A C atom (in CH3In; bonded to 3 H and In) of reacted InMe3 (split into CH3In (on O) and 2 × CH3 (on Al)) on bare, unpassivated (0001) surface of the α polymorph of Al$_2$O$_3$ (coverage 0.73 × 10¹⁴ cm⁻²) was studied in PBEsol ΔSCF on r2SCAN+rVV10 geometries (remark: not checked against measurements; other products may be lower), where its ΔE$_B$(C 1s) relative to gas-phase TMIn (C bound to 3 H and In) equals -0.14 eV.
the aqueous equilibrium [Cd(H2O)7]²⁺ + SO4²⁻ ⇌ [Cd(SO4)(H2O)5] + 2 H2O (ligand, in any protonation state: sulfate) was studied in PBE0-D3(BJ)/SMD//B3LYP-D4 with no outer waters (remark: the same calculation in ωB97M-V/SMD missed its lab check; the method's mean absolute error on like measurements is 8.8 log units), where its binding constant expressed as log10 K at 25 °C equals 12.1.
Within r2SCAN+rVV10 on rescaled r2SCAN geometries, Cl at an interstitial site ($\mathrm{Cl_{i}}$) in Ni$_3$Al (space group Pm$\bar{3}$m, #221) (another low site, Cl next to 6 Ni, host Ni displaced off the lattice sites, 1.21 Å from the nearest ideal Ni site) (remark: not checked against measurements; run without spin, though r2SCAN would give the crystal moments; the small cell strains the interstitial, raising its energy) is found to have an energy relative to the most stable r2SCAN site (Cl with 6 Ni neighbors) excluding zero-point energy of 0.00 eV.
Within PBEsol on HSE06 geometries, the F-C pair ($\mathrm{F_{O}}$–$\mathrm{C_{O}}$) in monoclinic HfO$_2$ (space group P2$_1$/c, #14) (0 charge state, spin-1/2, at O sites with 4 and 3 Hf neighbors at average distances of 2.20 and 2.08 Å respectively, near-C1 symmetry) (remark: this charge is never the stable one) is found to have an integrated spin density summed over all C sites of 0.62 electrons, an integrated spin density summed over all F sites of 0.00 electrons, an integrated spin density summed over all Hf sites of 0.14 electrons and an integrated spin density summed over all O sites of 0.24 electrons.
Within HSE06 hybrid DFT, substitutional Ag on the Si site ($\mathrm{Ag_{Si}}$) in beta-Si$_3$N$_4$ (total magnetic moment 3 μB for q = 0 and 2 μB for q = -1) (remark: such energies were too low in their lab check) is found to have an E$_{em}$^vert (e⁻ capture, initial q = 0) of 4.22 eV, an optical ionization energy (vertical) for electron detrapping from charge -1 of 5.39 eV, a vertical emission energy for recombination of a valence band hole with the defect in charge state -1 of 0.37 eV and a Franck-Condon photoionization energy for hole release from charge 0 of 1.55 eV.
the aqueous cleavage of the Si-N bond of Si(OSi(OH)3)(OH)2-NHSiH3 (a cluster model of nitride with silica on it) by F⁻ (1 M etchant, 3 more waters treated explicitly, associative channel) was studied in r2SCAN-D4/SMD//B3LYP-D4 (remark: this method missed its lab check; ωB97M-V's Si-N barriers are far below those from measured etch rates), where its ΔG‡ at 25 °C (maximum rise in G from the reactants or any prior minimum) equals 45.3 kJ mol⁻¹ and its log10 of the per-bond transition state theory rate in s⁻¹ at 25 °C in 1 M etchant equals 4.9.
the reaction Ni(acac)* → Ni* + acac* on Al/Ni-terminated NiAl(110) precovered with 6.4 O per nm² (0.94 nm² cell, acac: acetylacetonate) was studied in rev-vdW-DF2 (remark: the saddle has no imaginary mode on a rigid slab; the search may have missed a lower arrangement of the layer), where its length of the breaking Ni-O bond in the transition state equals 2.49 Å, its net charge on the adsorbate at the saddle point (Bader partitioning) equals -1.60 e and its ΔZPE‡ (forward) equals -0.04 eV.
Within DFT-LDA, zincblende Al$_{0.75}$Sc$_{0.25}$N with 12.5% Gd cation substitution (unstressed, disorder represented by a single Al$_{30}$Sc$_{12}$Gd$_6$N$_{48}$ quasirandom cell) (remark: not checked against measurements) is found to have a relative energy (wurtzite phase = 0) of 111.3 meV per formula unit.
The O atom (of those within 4 Å) whose 1s level changes most at an O vacancy holding one H (charge -1; with two electrons trapped on metals) in amorphous InGaZnO4 was studied in LAK on r2SCAN geometries (remark: such values missed their lab check; a learned potential made the glass; some sites may ionize in a larger cell; some sites aren't minima in HSE06; some sites include a lasting rearrangement of the glass; most sites are probably less stable than at charge +1), where its mean absolute nuclear quadrupole coupling constant C_Q of oxygen-17 across 47 sites equals 3.67 MHz, its unsigned ¹⁷O QCC (C_Q), min. over 47 sites equals 1.62 MHz, its largest absolute ¹⁷O NQCC (C_Q) of 47 oxygen sites equals 5.92 MHz, its ¹⁷O C_Q magnitude std. dev. (1σ, 47 sites) equals 1.07 MHz, its mean magnitude of the ¹⁷O quadrupolar coupling constant C_Q over the 4 sites coordinated by 2 Ga and 1 Zn equals 4.48 MHz and its mean magnitude of the ¹⁷O quadrupolar coupling constant C_Q over the 4 sites coordinated by 1 Ga and 2 Zn equals 3.76 MHz.
the gas-phase dissociative electron attachment e⁻ + AgCl(NH3) → AgCl⁻ + NH3 was studied in B2GP-PLYP-D3(BJ)//ωB97X-D3(BJ) (remark: not checked against measurements), where its minimum energy thermochemically required for the reaction at 0 K equals -0.22 eV.
Within r2SCAN+rVV10//rev-vdW-DF2, the dissociation of adsorbed C$_2$H$_5$ into adsorbed C$_2$H$_4$ and H on Ru(10$\bar{1}$1) (remark: the same calculation in rev-vdW-DF2 missed its lab check) is found to have an activation energy from the adsorbed reactant of 0.21 eV.
a 4-atom Sn cluster on α-cristobalite SiO2(101) with 4.9 F per nm² (unreacted with the surface) was studied in GGA-PBEsol (remark: the same calculation in r2SCAN+rVV10 missed its lab check; the flat form isn't level), where its energy of the heaped or upright form less the flat-lying form equals -0.03 eV.